- amorphous Ga-Zn mixed oxide with a molar Ga-to-Zn ratio of 1:2, O atom (bonded to 1 Ga and 2 Zn; 2.64 Å from the defect) at an O vacancy (charge 0; the missing O was bonded to 1 Ga and 3 Zn; nearest metals Ga at 1.4 Å, Zn at 1.6 Å, Zn at 2.2 Å, Zn at 2.3 Å and Zn at 3.2 Å): r²SCAN (remark: not checked against measurements; a learned potential made the glass; with the core hole its sign may differ) initial-state O 1s core-level binding energy shift relative to the O average in the defect-free film -0.30 eV, defect-induced initial-state shift in the O 1s binding energy of the same atom 0.30 eV